Computed values

| Formula | Symmetry | System | Functional | Vacuum work function [eV] |
|---|---|---|---|---|
| MgIrIn2 | Cmcm | (041) surface | r2SCAN meta-GGA | 3.2 |